Calculated properties

Sr3HfBi5 (space group P63/mcm) by a learned potential, Reuss's bound at 300 K, on a structure that the potential relaxed and DFT didn't => Reuss-averaged bulk modulus B_R at 300 K (ML potential) 37.1 GPa
LiNi3Ge (space group No. 160) by PET-OMat, Reuss's bound at 300 K (on a structure that the potential relaxed and DFT didn't) => Reuss-averaged bulk modulus B_R at 300 K (ML potential) 134 GPa
Mg2Zn3Si4As9 (space group No. 5) by a learned potential, Reuss's bound at 300 K, on a structure that the potential relaxed and DFT didn't => Reuss-averaged bulk modulus B_R at 300 K (ML potential) 68.7 GPa
LiHo2Al (space group No. 225) by PET-OMat, Reuss's bound at 300 K (on a structure that the potential relaxed and DFT didn't) => Reuss-averaged bulk modulus B_R at 300 K (ML potential) 46 GPa
Y3Ru (space group No. 62) by a learned potential, Reuss's bound at 300 K, on a structure that the potential relaxed and DFT didn't => Reuss-averaged bulk modulus B_R at 300 K (ML potential) 63.5 GPa
SrSiF6 (space group R-3m) by PET-OMAD, Reuss's bound at 300 K (on a structure that the potential relaxed and DFT didn't) => Reuss-averaged bulk modulus B_R at 300 K (ML potential) 54 GPa
YZr3P4 (space group No. 221) by a learned potential, Reuss's bound at 300 K, on a structure that the potential relaxed and DFT didn't => Reuss-averaged bulk modulus B_R at 300 K (ML potential) 129.5 GPa
Cu3Ge4As7 (space group C2) by a learned potential, Reuss's bound at 300 K, on a structure that the potential relaxed and DFT didn't => Reuss-averaged bulk modulus B_R at 300 K (ML potential) 75.5 GPa